{"compound": "NiPt2Ag5", "space_group": "Cmmm", "method": "HSE06", "K_0 [GPa]": 127}
{"compound": "EuHCl", "space_group": "No. 129", "method": "PET-OMat-S (machine-learned potential)", "K_0 [GPa]": 38}
{"compound": "Ti2CoCu3Al2", "space_group": "Pm", "method": "HSE06", "K_0 [GPa]": 137}
{"compound": "Mn3Fe2Co", "space_group": "No. 35", "method": "MEAM (force field)", "K_0 [GPa]": 161}
{"compound": "La4PS3", "space_group": "No. 139", "method": "SevenNet-l3i5 (machine-learned potential)", "K_0 [GPa]": 79}
{"compound": "SrNi2Zn3", "space_group": "P6/mmm", "method": "r²SCAN", "K_0 [GPa]": 89}
{"compound": "CuSiAsS", "space_group": "R3m", "method": "GGA-PBEsol", "K_0 [GPa]": 87}
{"compound": "AuCu2SiS4", "space_group": "No. 121", "method": "GGA-PBEsol", "K_0 [GPa]": 93}